First-principles data

crystal; symmetry; case; theory; remark; surface energy γ [J/m²]
La₄Nb₃VO₁₆(001) surface; P-4; -; r²SCAN+rVV10; -; 0.9
ZnAl2Se4; I-4; (101) surface; r²SCAN+rVV10; may be polar; 0.7